AlP (F-43m) with C on 3.12% of the P sites (7.6×10²⁰ cm⁻³) (periodic array of neutral dopants, at the undoped r2SCAN lattice, no spin-orbit coupling) was studied in TASK on r²SCAN geometries (remark: the same calculation in HSE06 missed its lab check), where its optical effective mass of the holes equals 0.644 m_e and its unscreened plasma energy equals 1.28 eV.
GaP (F-43m) with Ge on 1.56% of the P sites (3.9×10²⁰ cm⁻³) (periodic array of neutral dopants, at the undoped r2SCAN lattice, no spin-orbit coupling) was studied in r2SCAN meta-GGA (remark: the same calculation in HSE06 missed its lab check; the mass is rough, as the band is strongly mixed), where its optical effective mass of the holes equals 0.498 m_e and its unscreened plasma energy equals 1.03 eV.
2H-MoS2 (P63/mmc) with Sb on 2.08% of the S sites (7.7×10²⁰ cm⁻³) (bulk layered crystal, periodic array of neutral dopants, at the undoped r2SCAN+rVV10 lattice, no spin-orbit coupling) was studied in LAK on r²SCAN+rVV10 geometries (remark: the same calculation in HSE06 missed its lab check), where its optical effective mass of the holes equals 0.978 m_e and its unscreened plasma energy equals 1.04 eV.
Si3Ge (P-4m2) with Ga on 0.694% of the Si sites (2.5×10²⁰ cm⁻³) (ordered alloy, periodic array of neutral dopants, site beside 2 Si and 2 Ge, at the undoped r2SCAN lattice, site symmetry mm2, no spin-orbit coupling) was studied in LAK on r²SCAN geometries (remark: the same calculation in HSE06 missed its lab check; another form is close in energy, and other methods may prefer it), where its optical effective mass of the holes equals 0.340 m_e and its unscreened plasma energy equals 1.01 eV.
AlAs (F-43m) with Cd on 6.25% of the Al sites (1.4×10²¹ cm⁻³) (periodic array of neutral dopants, at the undoped r2SCAN lattice, no spin-orbit coupling) was studied in r2SCAN meta-GGA (remark: the same calculation in HSE06 missed its lab check; the mass is rough, as the band is strongly mixed), where its optical effective mass of the holes equals 0.601 m_e and its unscreened plasma energy equals 1.77 eV.